First-principles data

TiW₂O₈ (P-3m1, #164); LDA+U; electron effective mass: 0.83 m_e
Mg₇Zn (P-6m2, #187), +1% [1-100] uniaxial strain; HSE12s (remark: doubtful); density of states within about 0.2 eV of the Fermi level: 0.321 states/eV per atom
SrLu₂HfO₆ (R-3, #148), +2% (0001) biaxial strain; r2SCAN (remark: doubtful); hole mass (harmonic mean over directions): 1.702 m_e
Fe₂Mn (Cmcm, #63); PET-OMat-S (machine-learned potential); lowest optical phonon at the zone centre (negative if imaginary): 166.8 cm⁻¹
YBiCu₂Te₄ (P2/m, #10); mBJ (remark: doubtful); hole mass (harmonic mean over directions): 0.654 m_e
CS14 (R-3m); DD-r2SCANH; calculated band gap: 4.60 eV
Ru6Ag6CuNi3 (Fmm2), +4.5% shear strain between [001] and [100]; HSEsol; calculated band gap: 0.00 eV
Sr₄Sn₃Si (Pmm2, #25), +3% [001] uniaxial strain; LDA; volume: 31.5 Å³/atom
Pd₅Ag (C2/m, #12), -1% (001) biaxial strain; r2SCAN; lattice constant a: 4.786 Å; lattice constant b: 8.257 Å; lattice constant c: 4.876 Å; density: 11.72 g/cm³; mean distance to the nearest neighbour: 2.742 Å; shortest distance from Pd to its first shell of neighbours: 2.737 Å
BaMgPb (P4/nmm); r2SCAN; density of states within about 0.2 eV of the Fermi level: 0.107 states/eV per atom; shear modulus (Hill average): 20.88 GPa; Young's modulus (Hill average): 51.02 GPa; elastic constant C11: 64.00 GPa; elastic constant C12: 12.33 GPa; elastic constant C13: 19.11 GPa
Ba₃IrO₆ (Fm-3m, #225); PBEsol; density of states within about 0.2 eV of the Fermi level: 0.371 states/eV per atom; spin polarisation near the Fermi level: 54.01 %; largest spin moment on one atom: 1.419 μB
GdCu₂ (Imma, #74), +1.5% (001) biaxial strain; r2SCAN; volume: 18.1 Å³/atom